Simulation summary

r2SCAN + SOC predicts that BaCuSF (P4/nmm) has an undoped electrical conductivity over relaxation time along the a axis at 900 K of 0.00014 ×10¹⁸ per Ω m s and an intrinsic c-axis conductivity per unit relaxation time (σ_c/τ) at T = 900 K of 2.5e-05 ×10¹⁸ per Ω m s.

r2SCAN + SOC gives p-type conduction in Cu4In3AlSe8 (P1) (remark: The undoped crystal's own electrons and holes change the coefficient by 10 μV/K or more up to 10¹⁹ per cm³ at 600 K and up to 10²⁰ at 900 K, and the second set's often at heavier doping and lower temperature too. Those values, of which some even have their sign reversed, hang on the gap, and on giving electrons and holes the same relaxation time. r2SCAN usually makes a gap too narrow. HSE06 gives these bands a gap of 1.01 eV) a peak relaxation-time-normalized power factor at 300 K with S at least 100 μV K⁻¹ in absolute value of 12 ×10¹⁰ W/(m K² s).

r2SCAN meta-GGA predicts that O-terminated diamond (111) contacted by TaN has an interfacial energy γ of -6.09 J/m2.

r2SCAN+rVV10 gives Cs8Br4Cl3 (C2/m) a DOS effective mass m_d* of the conduction band of 1.1 m_0, an effective density of states for electrons at T = 300 K of 2.8e+19 per cm³, a ΔE to next CB (same spin) of 0.47 eV, a m_h* of 2.5 m_0, a density of states effective mass of holes of 3.4 m_0 and a valence band effective density of states N_v at 300 K of 1.5e+20 per cm³.

r2SCAN meta-GGA predicts that the 193Ir Mössbauer spectrum of La4Ni3Ir (Pmm2) has an Ir quadrupole splitting of 2.11 mm/s, an EFG tensor eigenvalue V_zz for Ir of 13.7 ×10²¹ V/m² and a η of the EFG at Ir of 0.16.

r2SCAN meta-GGA gives Mn4Ir2GaSi (P-4m2) an EFG tensor eigenvalue V_zz for Ir of 6.10 ×10²¹ V/m², a η of the EFG at Ir of 0.61, an Ir quadrupolar coupling magnitude of 120 MHz and a max. NQR freq. (Ir) of 63.7 MHz.

r2SCAN + SOC predicts that Co3Rh2 (Immm) has a magnetocrystalline anisotropy energy per unit volume of 0.24 MJ/m³, a magnetic anisotropy ΔE of 0.031 meV per magnetic atom, a magnetocrystalline anisotropy field μ₀H_A of 0.41 T, a hardness parameter κ of 0.37 and an upper limit of the energy product of 353 kJ/m³.

r2SCAN + SOC gives Sb2Se2S (R3m) (remark: The undoped crystal's own electrons and holes change the coefficient by 10 μV/K or more up to 10¹⁸ per cm³ at 600 K and up to 10¹⁹ at 900 K, and the second set's often at heavier doping and lower temperature too. Those values hang on the gap, and on giving electrons and holes the same relaxation time. r2SCAN usually makes a gap too narrow. HSE06 gives these bands a gap of 0.55 eV) an intrinsic thermopower at 600 K of -19 uV/K and an intrinsic thermopower at 900 K of 3 uV/K.

r2SCAN meta-GGA predicts that the 193Ir nuclear gamma resonance (NGR) spectrum of IrPTe (Pbca) has an Ir quadrupole splitting of -1.49 mm/s, an EFG tensor eigenvalue V_zz for Ir of -8.53 ×10²¹ V/m² and a η of the EFG at Ir of 0.93.

r2SCAN+rVV10 gives Sr6IrBi2 (P-62m) an EFG tensor eigenvalue V_zz for Ir of -1.83 ×10²¹ V/m², a η of the EFG at Ir of 0.00, an Ir quadrupolar coupling magnitude of 36.1 MHz, a max. NQR freq. (Ir) of 18.0 MHz and an EFG tensor eigenvalue V_zz for Bi of 0.16 ×10²¹ V/m².

DD-RSH-CAM gives a missing F atom in Ca2BiF (P21/c) a (1+/0) CTL above the VBM of 0.73 eV, a (1+/0) CTL below the CBM of 1.02 eV, a (0/1-) CTL above the VBM of 1.70 eV and a (0/1-) CTL below the CBM of 0.05 eV.

r2SCAN with HSE06 band edges gives a substitutional Ti impurity at the Nb site in BaAlNbO5 (C2/c) (in the growth that favours it most) (remark: further charges may be stable) a formation energy (E_F = E_g/2) of 0.60 eV.